First-principles data

the second intermediate in the aqueous cleavage of the Ge-Cl bond of Ge(OH)3-Cl by HF, 3 further explicit waters, etchant at 1 mol/L, associative path; at this point: adduct; ωB97M-V/SMD//B3LYP-D4; WBI(Ge–Cl_leaving) 0.81; q_IAO(central Ge) 1.63 e; leaving-chlorine IAO charge -0.37 e; Wiberg bond order of the new Ge–F bond 0.51